Simulation summary

Within DFT-LDA, CuZn3Ga [Cmcm, #63] is found to have a theoretical band gap of 0.0 eV. A (100)-oriented surface of lead iron tantalate [I4/m, #87] (8.4 Å film) was studied in HSE06 hybrid DFT (remark: not the ground state), where its mean distance to the nearest neighbour equals 2.015 Å, its distance between the film's outermost nuclei equals 8.029 Å and its shortest distance between two atoms equals 1.800 Å. Experimentally, CeO2 (Fm-3m) has a mean surface energy of 0.86 J/m² (surface enthalpy, hydrated surface, averaged over facets, calorimetry on nanoparticles). Within r2SCAN-L, a (111)-oriented surface of fluorite cerium(IV) oxide (12.5 Å film) (remark: doubtful: it includes the strain energy of another functional's geometry) is found to have a surface energy of 0.8 J/m2. Within DFT-LDA, a (100)-oriented surface of Ru5Rh [C2/m, #12] (9.4 Å film) is found to have a work function of 4.7 eV. Zr4AuGe [P4/mcc, #124] was studied in HSE06 hybrid DFT, where its density of states within about 0.4 eV of the Fermi level equals 0.689 states/eV per atom. Within r2SCAN+rVV10, a substitutional nickel impurity at the aluminum site (NiAl) (site 1 of 2) in strontium dialuminate [C2/c, #15] (1 in 8) is found to have a substitution energy of 6.6 eV. Within HSE06 hybrid DFT, a neutral oxygen vacancy (VO) in Sc2BiO [P4/nmm, #129] (32-atom cell, from the pure elements) (remark: doubtful: it includes the strain energy of another functional's geometry) is found to have a formation energy of 5.7 eV. Within HSE06+D3(BJ), InGaTeS [Pm] (remark: doubtful: it includes the strain energy of another functional's geometry) is found to have an energy of mixing from Ga2TeS and In2TeS in the R3m structure of 12.22 meV/atom. The (110) surface of TiTaNbRu3 [P4mm] (4.3 Å film) was studied in HSE06 hybrid DFT, where its theoretical band gap equals 0.0 eV. Within HSE06 hybrid DFT, a (110)-oriented surface of Pb2CdSnTe4 [P4mm, #99] (9.5 Å film) is found to have a theoretical band gap of 0.5 eV. Within HSE06 hybrid DFT, Si substituting for P in NaAlPO4F [C2/c] (1 in 4) is found to have a lattice constant a of 6.475 Å, a lattice constant b of 8.321 Å, a lattice constant c of 6.947 Å, a mean distance from the doped site to its 4 nearest neighbours of 1.622 Å and a change in volume per atom of 1.689 %. Ti2Co3NiGe4 [C222, #21] was studied in DFT-LDA (remark: doubtful: it includes the strain energy of another functional's geometry), where its formation energy equals -0.3 eV/atom.